First-principles data

| Crystal | Space group | Case | Functional | Result |
|---|---|---|---|---|
| Sr8MnHf7N16 | C2/m | - | r²SCANh | calculated density 8.25 g/cm³; energy relative to the most stable decomposition products 63 meV per atom |
| rhombohedral Ti$_{6}$Al$_{7}$ | R-3m | - | r2SCAN | calculated density 3.79 g/cm³; energy relative to the most stable decomposition products 42 meV per atom; energy of cohesion 4.50 eV atom⁻¹; DOS at E$_{F}$ 0.52 per eV per atom |
| Pd3Ga | Pm-3m | - | r2SCAN | calculated density 11.02 g/cm³; energy relative to the most stable decomposition products 61 meV per atom; energy of cohesion 4.23 eV atom⁻¹; DOS at E$_{F}$ 0.83 per eV per atom |
| Na3Ca2BiO6 | Fddd | - | r2SCAN | calculated density 4.71 g/cm³; energy relative to the most stable decomposition products -31 meV per atom; energy of cohesion 4.35 eV atom⁻¹ |
| orthorhombic GdNi$_{4}$Al | Cmmm | - | r2SCAN | calculated density 8.31 g/cm³; energy relative to the most stable decomposition products -25 meV per atom; energy of cohesion 4.84 eV atom⁻¹; DOS at E$_{F}$ 0.44 per eV per atom |
| Rb16Hg7MnF32 | P4/mmm | - | r²SCAN0 | calculated density 5.11 g/cm³; energy relative to the most stable decomposition products 14 meV per atom |
| monoclinic Pb$_{15}$CuS$_{48}$ | Cm | - | r²SCAN+rVV10 | calculated density 4.75 g/cm³; energy relative to the most stable decomposition products 91 meV per atom; energy of cohesion 3.33 eV atom⁻¹ |
| Zr3CdC2 | P63/mmc | - | r2SCAN | calculated density 6.82 g/cm³; energy relative to the most stable decomposition products 1 meV per atom; energy of cohesion 6.34 eV atom⁻¹; DOS at E$_{F}$ 0.34 per eV per atom |
| rhombohedral Rh$_{3}$InSnSe$_{2}$ | R-3m | - | r2SCAN | calculated density 8.84 g/cm³; energy relative to the most stable decomposition products 26 meV per atom; energy of cohesion 4.34 eV atom⁻¹; DOS at E$_{F}$ 0.20 per eV per atom |
| LaMn4Si2 | Cmmm | no spin | r2SCAN | calculated density 6.70 g/cm³; energy of cohesion 3.91 eV atom⁻¹; DOS at E$_{F}$ 0.681 per eV per atom |
| Sr2MgH6 | P-3m1 | - | r2SCAN | calculated density 3.15 g/cm³; energy relative to the most stable decomposition products 5 meV per atom; energy of cohesion 2.69 eV atom⁻¹ |
| cubic Rh$_{7}$Zn | Fm-3m | - | r2SCAN | calculated density 11.94 g/cm³; energy relative to the most stable decomposition products 15 meV per atom; energy of cohesion 5.04 eV atom⁻¹; DOS at E$_{F}$ 1.02 per eV per atom |